Calculated properties

| Compound | Symmetry | System | Theory | Thermoelectric power at 300 K and a carrier density of 1e+18 cm⁻³ [uV/K] | Thermoelectric power at 300 K and a carrier density of 1e+19 cm⁻³ [uV/K] | Thermoelectric power at 300 K and a carrier density of 1e+20 cm⁻³ [uV/K] | Thermoelectric power at 300 K and a carrier density of 1e+21 cm⁻³ [uV/K] |
|---|---|---|---|---|---|---|---|
| ZrLi2TeO6 | R3 | electrons as charge carriers | r2SCAN + SOC | -561 | -364 | -178 | -53 |